Within PET-OMat-S (machine-learned potential), TiCo2Ni3Al4 (P4mm) is found to have a formation energy of -0.58 eV per atom.
Zr4RuN2 (Cmcm) was studied in r²SCAN, where its density of states within about 0.4 eV of the Fermi level equals 0.454 states/eV per atom.
Within GGA-PBEsol, ullmannite-type IrBiSe is found to have a volume of 20.8 Å³ per atom.
The (100) face of YbCu2Si2 (I4/mmm) (5.9-Å-thick slab) was studied in HSE, where its density of states within about 0.2 eV of the Fermi level equals 0.303 states/eV per atom.
Within GGA-PBEsol, Mo replacing Pt in L12 FePt3 (1 in every 24 substituted) (remark: not the ground state; doubtful) is found to have a density of states within about 0.4 eV of the Fermi level of 1.037 states/eV per atom, a spin polarisation near the Fermi level of -42.29 %, a net spin moment of the cell of 31.18 μB and a largest spin moment on one atom of 3.240 μB.
In replacing Al in 2H delafossite CuAlO2 (1 in every 18 substituted) was studied in r2SCAN+rVV10, where its substitution energy equals 5.04 eV.
Within HSE, Cd replacing Ga in Mg2PdGa3 (P6_3/mmc) (1 in every 18 substituted) is found to have a substitution energy of 0.44 eV.
Within DFT-LDA, Pt replacing Ru (site 4 of 4) in Ru7Ni3 (P-6m2) (14.3% Pt doping) is found to have a density of states within about 0.4 eV of the Fermi level of 1.194 states/eV per atom, a spin polarisation near the Fermi level of -12.37 %, a net spin moment of the cell of 0.854 μB and a largest spin moment on one atom of 0.426 μB.